Simulation summary

HSE03 predicts that tetragonal ordered Ga0.5Al0.5As (space group P-4m2, No. 115) ([100]–[001] shear strain: +5.4%) has a calculated minimum direct band gap of 1.555 eV. r2SCAN predicts that trigonal Cl6 Mg2 Pb1 (space group P-31m, No. 162) has an electron band mass of 0.89 m_e.